[HISS] TaNb₃AsP₃ (space group Cm): electronic DOS in a window of about ±0.4 eV centered on the Fermi energy = 0.127 states/eV per atom
[HSE06 hybrid DFT] Ti3AuN (space group Cmcm), P substituting for N, 1 in 6: electronic DOS in a window of about ±0.4 eV centered on the Fermi energy = 0.490 states/eV per atom
[r2SCAN meta-GGA] La₂Pd₄Sb₃As (space group P-4m2), neutral La vacancy, 30-atom host supercell: electronic DOS in a window of about ±0.4 eV centered on the Fermi energy = 0.443 states/eV per atom
[HSE03] Pt₅ZnAl₂ (space group Cmmm): electronic DOS in a window of about ±0.4 eV centered on the Fermi energy = 0.161 states/eV per atom
[HSE06 hybrid DFT] ZrTaIr₆ (space group P4/mmm), neutral Ta vacancy, 32-atom host supercell: electronic DOS in a window of about ±0.4 eV centered on the Fermi energy = 0.530 states/eV per atom
[r2SCAN+SOC] Hf₂NbTi₂C₅ (space group R-3m), neutral Ti-on-Nb antisite, 40-atom host supercell: electronic DOS in a window of about ±0.4 eV centered on the Fermi energy = 0.193 states/eV per atom
[r2SCAN+SOC] beta-WP₂, substitutional Ge impurity at the W site, on 1 of 12 sublattice sites: electronic DOS in a window of about ±0.4 eV centered on the Fermi energy = 0.241 states/eV per atom
[DFT-LDA] Y6Sb2As3Te (space group P-1), neutral Sb-on-As antisite (site 1 of 2), 36-atom cell: electronic DOS in a window of about ±0.4 eV centered on the Fermi energy = 0.226 states/eV per atom
[DFT (PBEsol)] TiTa₂NbC₄ (space group P4/mmm), neutral Ti-on-Ta antisite, 32-atom host supercell: electronic DOS in a window of about ±0.4 eV centered on the Fermi energy = 0.314 states/eV per atom
[vdW-DF2] delafossite PdCoO₂, substitutional Zr impurity at the Pd site, on 1 of 7 sublattice sites: electronic DOS in a window of about ±0.4 eV centered on the Fermi energy = 0.298 states/eV per atom
[optB88-vdW] NbW3S4Te4 (space group Pm), As substituting for S (site 2 of 4), 1 in 8: electronic DOS in a window of about ±0.4 eV centered on the Fermi energy = 0.442 states/eV per atom
[LAK] Zr₅Pb₃ (space group P6₃/mcm), substitutional Hf impurity at the Zr site (8-fold site), doped with 10% hafnium: electronic DOS in a window of about ±0.4 eV centered on the Fermi energy = 0.628 states/eV per atom
[GFN1-xTB (tight binding)] PtNb₂S₄Se₂ (space group C2/m), neutral Pt-on-S antisite (next to 3 Nb), 27-atom host supercell: electronic DOS in a window of about ±0.4 eV centered on the Fermi energy = 0.513 states/eV per atom
[DFT (PBEsol)] VRh (space group P4/mmm), Cd substituting for Rh, 1 in 16: electronic DOS in a window of about ±0.4 eV centered on the Fermi energy = 1.002 states/eV per atom
[r2SCAN meta-GGA] Pd₂Se₃(0001) slab (space group R-3c), d_slab = 10.9 Å: electronic DOS in a window of about ±0.4 eV centered on the Fermi energy = 0.475 states/eV per atom
[r2SCAN+D3(BJ)] TaW₃S₇Se (space group Pm), neutral Se-on-W antisite (next to 5 S and 1 Se), 24-atom host supercell: electronic DOS in a window of about ±0.4 eV centered on the Fermi energy = 0.344 states/eV per atom
[OFR2] Cs₂TaI₆ (space group Fm-3m): electronic DOS in a window of about ±0.4 eV centered on the Fermi energy = 0.781 states/eV per atom
[r2SCAN meta-GGA] Sr₃Ga₂As₄ (space group C2/m): electronic DOS in a window of about ±0.4 eV centered on the Fermi energy = 0.069 states/eV per atom
[r2SCAN+SOC] Nb₈N (space group P4₂/mnm), substitutional W impurity at the Nb site (14-fold site), on 1 of 32 sublattice sites: electronic DOS in a window of about ±0.4 eV centered on the Fermi energy = 0.814 states/eV per atom
[r2SCAN+D3(BJ)+SOC] TaW₄Mo (space group P-3m1), neutral W-on-Ta antisite, 36-atom host supercell: electronic DOS in a window of about ±0.4 eV centered on the Fermi energy = 0.388 states/eV per atom
[DFT-LDA] Ga₂Al₃O₈ (space group C2/m): electronic DOS in a window of about ±0.4 eV centered on the Fermi energy = 0.388 states/eV per atom
[HSE06 hybrid DFT] YRuGa₅ (space group P4/mmm), neutral Ru-on-Y antisite, 28-atom host supercell: electronic DOS in a window of about ±0.4 eV centered on the Fermi energy = 0.367 states/eV per atom
[HSE06 hybrid DFT] Sr₂PdGa₁₀ (space group I4/mmm), substitutional K impurity at the Sr site, on 1 of 4 sublattice sites: electronic DOS in a window of about ±0.4 eV centered on the Fermi energy = 0.246 states/eV per atom
[WC] Sc₃Zn₄Si₂ (space group P-62m): electronic DOS in a window of about ±0.4 eV centered on the Fermi energy = 0.349 states/eV per atom